Computed values

r2SCAN on r2SCAN+rVV10 geometries run on Mo(110) with one threefold-site O atom per two top-layer Mo atoms (2×1 periodicity), surface Mo atom (bonded to 2 O and 10 Mo, and to O of the adsorbate; 1.1 Å below the adsorbate-free surface's top heavy atom; Mo-O 2.03 to 2.09 Å, Mo-Mo 2.67 to 3.15 Å, Mo-adsorbate O 2.27 Å) beside intact adsorbed hexafluoroacetylacetone (enol), coverage 0.89 per nm² (remark: at best metastable, as a reacted form is lower) finished: Mo Bader charge (ground state) = 0.74 e, Mo Bader charge (core-hole state, incl. hole charge) = 0.28 e
r2SCAN on r2SCAN+rVV10 geometries run on bare Cu(100), Mo atom (in ClMoO2; bonded to 2 O and Cl, and to Cu of the surface) of reacted MoO2Cl2 (split into ClMoO2 (on Cu) and Cl (on Cu)), coverage 0.99 per nm² (remark: other products may be lower) finished: Mo Bader charge (ground state) = 1.82 e, Mo Bader charge (core-hole state, incl. hole charge) = 1.38 e, number of electrons gained by the adsorbate on core-hole formation from Bader analysis, which overestimates the charge transfer = 1.21
r2SCAN on r2SCAN+rVV10 geometries run on hydroxylated (-111) surface of monoclinic HfO2 with 2.3 terminal and 2.3 bridging OH groups per nm², Mo atom (in ClMoO2; bonded to 2 O and Cl, and to 2 O of the surface) of the adsorbed product of the step O-H* + MoO2Cl2 → O-MoO2Cl* + HCl, coverage 0.76 per nm² (remark: the product may have lower forms) finished: Mo Bader charge (ground state) = 2.63 e
r2SCAN run on amorphous GeO2 with one added Mo atom, charge 0, mean over cells (remark: a learned potential made the glass) finished: Bader charge of Mo at the start of migration = 2.30 e, net magnetic moment (spin) before the hop = 2 μ_B, NN distance of Mo (initial state, IS, of the migration path) = 1.90 angstrom, E_strain(IS) of the amorphous host, migration = 11.84 eV
r2SCAN on r2SCAN+rVV10 geometries run on hydroxylated α-cristobalite SiO2(101) (single silanols, 4.9 OH/nm²), Mo atom (in Cl3H2MoN; bonded to N and 3 Cl, and to O of the surface) of the adsorbed product of the step O-MoCl4* + NH3 → O-MoCl3(NH2)* + HCl (earlier: MoCl5 binds at O-H and loses Cl as HCl), coverage 0.61 per nm² (remark: the product may have lower forms) finished: Mo Bader charge (ground state) = 2.22 e, Mo Bader charge (core-hole state, incl. hole charge) = 1.93 e, ground-state spin moment on the molybdenum atom = 0.88 μ_B, local spin moment of Mo in the presence of the core hole = 0.81 μ_B, number of electrons gained by the adsorbate on core-hole formation from Bader analysis, which overestimates the charge transfer = 0.33
r2SCAN on r2SCAN+rVV10 geometries run on bare Co(0001), Mo atom (in Cl3Mo; bonded to 3 Cl, and to 2 Co of the surface) of the adsorbed product of the step MoCl4* → MoCl3* + Cl* (earlier: MoCl5 dissociates at its bond to Cl), coverage 1.19 per nm² (remark: the product may have lower forms) finished: Mo Bader charge (ground state) = 1.30 e, Mo Bader charge (core-hole state, incl. hole charge) = 0.93 e, ground-state spin moment on the molybdenum atom = -1.60 μ_B, local spin moment of Mo in the presence of the core hole = -1.84 μ_B, number of electrons gained by the adsorbate on core-hole formation from Bader analysis, which overestimates the charge transfer = 1.24
r2SCAN on r2SCAN+rVV10 geometries run on dimerized Si(100) (2×1) with a monolayer of F, one on each dimer atom, Mo atom (bonded to 2 O and 2 Cl) of intact adsorbed MoO2Cl2, coverage 0.85 per nm² (remark: a bond of the surface opens; less sure, as electrons probably drifted into a level that the hole pulls down) finished: Mo Bader charge (core-hole state, incl. hole charge) = 1.68 e, number of electrons gained by the adsorbate on core-hole formation from Bader analysis, which overestimates the charge transfer = 0.61
r2SCAN on r2SCAN+rVV10 geometries run on bare cubic TaN(100), distorted, Mo atom (bonded to 2 O and 2 Cl, and to N of the surface) of intact adsorbed MoO2Cl2, coverage 0.65 per nm² (remark: the thin slab distorts; the surface is metastable, as it has a lower form) finished: Mo Bader charge (ground state) = 1.47 e, Mo Bader charge (core-hole state, incl. hole charge) = 1.12 e, number of electrons gained by the adsorbate on core-hole formation from Bader analysis, which overestimates the charge transfer = 1.18
r2SCAN run on amorphous Ta2O5 with one added Mo atom, charge 0, mean over cells (remark: a learned potential made the glass) finished: Bader charge of Mo at the start of migration = 1.24 e, net magnetic moment (spin) before the hop = 0.7 μ_B, NN distance of Mo (initial state, IS, of the migration path) = 2.10 angstrom, E_strain(IS) of the amorphous host, migration = 2.09 eV
r2SCAN run on Al in Fm-3m, Mo on Al's site, 108-site supercell finished: Mo Bader charge = -1.97 e, shortest Mo-Al interatomic distance = 2.78 angstrom, offset Δr(Mo) from the lattice site = 0.00 angstrom, Mo coordination number (CN) = 12, relaxation volume ΔV_rel = -3.6 Å^3, one-third of the trace of the elastic dipole tensor = -2.1 eV
r2SCAN on r2SCAN+rVV10 geometries run on bare (110) face of NiAl, Mo atom (in C5MoO5; bonded to 5 C, and to 2 Ni and 2 Al of the surface) of reacted Mo(CO)6 (split into C5MoO5 (on Al and Ni) and CO (on Ni)), coverage 1.08 per nm² (remark: other products may be lower) finished: Mo Bader charge (ground state) = 1.20 e, Mo Bader charge (core-hole state, incl. hole charge) = 0.86 e, number of electrons gained by the adsorbate on core-hole formation from Bader analysis, which overestimates the charge transfer = 0.84
r2SCAN run on Mo at an W site in a-W2C, mean over sites (remark: a learned potential made the glass) finished: q_Bader(Mo) = 0.74 e, V_B(Mo) = 13.6 Å^3, local magnetic moment of Mo = 0.0 μ_B, distance between Mo and the closest atom = 2.15 angstrom